Simulation summary

With HSE06 ΔSCF on r²SCAN+rVV10 geometries, we obtain for a surface Zr atom (bonded to 7 O and H; 1.2 Å below the adsorbate-free surface's top heavy atom) beside intact adsorbed SiH2(NHtBu)2 on OH-terminated m-ZrO2(-111) (4.5 bridging OH nm⁻²) (0.75 nm⁻² coverage) (remark: its lab check passed, but had no case like this; a bond of the surface opens; less sure for a transition metal in a compound) a Zr 3d5/2 binding energy shift relative to the substrate peak of 0.35 eV.